First-principles data

Cu9O2(PO4)4(OH)2 (P-1) | r2SCAN+U | energy above hull (E_hull) 0.0 meV per atom | volumetric mass density 4.49 g/cm³
Fe2CrTi3(PO4)6 (P1) | r2SCAN+U | average net Bader charge per Fe atom 1.57 e | average net Bader charge per Cr atom 2.02 e | average net Bader charge per Ti atom 2.38 e | average net Bader charge per P atom 3.91 e | average net Bader charge per O atom -1.49 e